DFT results

Q: What does SevenNet-0+D3(BJ) (machine-learned potential) give for HfGeSi2O8 (Cmm2)?
A: The ΔH_f is -2.60 eV per atom.

Task: estimate the PBEsol result for trigonal CdCo2SiO6 (P-3m1, #164).
Answer: ΔH_f -1.19 eV per atom

Task: estimate the LDA result for SnGe2SiO8 (Cmm2).
Answer: ΔH_f -2.17 eV per atom

Task: estimate the PBE result for tetragonal ordered SrTi0.5Zr0.5O3 (P4/mcc, #124) (remark: doubtful: it includes the strain energy of another functional's geometry).
Answer: ΔH_f -3.18 eV per atom

Q: What does LDA give for CdZnO2 (Cmmm)?
A: The ΔH_f is -1.32 eV per atom.

Q: What does SevenNet-l3i5+D3(BJ) (machine-learned potential) give for SnGeSi2O8 (Imm2)?
A: The ΔH_f is -2.13 eV per atom.

Task: estimate the PBE result for hexagonal intermetallic Zr5FeSn3 (P6_3/mcm, #193).
Answer: ΔH_f -0.51 eV per atom

Task: estimate the PBE result for orthorhombic MoPC (Pmm2, #25).
Answer: ΔH_f 0.60 eV per atom

Q: What does PBE give for Mg5S4Se (R3m)?
A: The ΔH_f is -1.38 eV per atom.

Task: estimate the PBEsol result for GeO2 (C2221).
Answer: ΔH_f -1.67 eV per atom
Measurements on GeO2 (phase not stated) find a formation enthalpy of -554.8 kJ/mol (298 K).

Q: What does SevenNet-0 (machine-learned potential) give for hexagonal Ni6BSi2 (P-62m, #189)?
A: The ΔH_f is -0.49 eV per atom.

Task: estimate the PBE+U result for trigonal cesium silver chromium fluoride Cs2AgCrF6 (P-3m1, #164).
Answer: ΔH_f -2.73 eV per atom

Q: What does PW91 give for trigonal GaAlNSb (P3m1, #156)?
A: The ΔH_f is -0.03 eV per atom.

Task: estimate the PET-MAD-S 1.6 (machine-learned potential) result for cubic BaHF (F-43m, #216).
Answer: ΔH_f -2.43 eV per atom

Q: What does PBEsol give for InGaAsSb (Pm)?
A: The ΔH_f is -0.13 eV per atom.

Task: estimate the r2SCAN+SOC result for PbSiGe (Cm) (remark: doubtful: it includes the strain energy of another functional's geometry).
Answer: ΔH_f 0.24 eV per atom

Task: estimate the PBEsol result for orthorhombic intermetallic W2PdNi (Pmmm, #47).
Answer: ΔH_f 0.08 eV per atom

Task: estimate the MACE-MPA-0 (machine-learned potential) result for rhombohedral titanium tungsten nitride TiWN2 (R-3m, #166).
Answer: ΔH_f -0.90 eV per atom

Q: What does PET-OMat-S (machine-learned potential) give for trigonal scandium titanium nitride ScTiN2 (P-3m1, #164)?
A: The ΔH_f is -1.87 eV per atom.

Task: estimate the MACE-MPA-0 (machine-learned potential) result for orthorhombic intermetallic Ni2GaBi (Pmn2_1, #31).
Answer: ΔH_f -0.13 eV per atom

Task: estimate the WC result for trigonal yttrium scandium aluminum nitride YScAlN3 (P3m1, #156) (remark: doubtful: it includes the strain energy of another functional's geometry).
Answer: ΔH_f -1.85 eV per atom

Q: What does PBE give for tetragonal calcium lithium nickel phosphide CaLiNiP2 (I-4m2, #119) (remark: doubtful: it includes the strain energy of another functional's geometry)?
A: The ΔH_f is -0.84 eV per atom.

Q: What does PBEsol give for monoclinic TiSi2O6 (C2, #5)?
A: The ΔH_f is -2.93 eV per atom.

Q: What does SevenNet-0 (machine-learned potential) give for a 2D sheet of aluminum vanadium sulfide AlVS4?
A: The ΔH_f is -0.80 eV per atom.